{"compound": "NiNb₈PTe₈", "space_group": "C2/m", "method": "r2SCAN+rVV10", "heat of formation [eV per atom]": -0.29}
{"compound": "CaYC", "space_group": "R3m", "method": "rev-vdW-DF2", "heat of formation [eV per atom]": -0.12}
{"compound": "BaMn2Sn2", "space_group": "I4/mmm", "method": "DFT-r2SCAN", "heat of formation [eV per atom]": -0.44}
{"compound": "WP6F18", "space_group": "R-3", "method": "r2SCAN+rVV10", "heat of formation [eV per atom]": -2.53}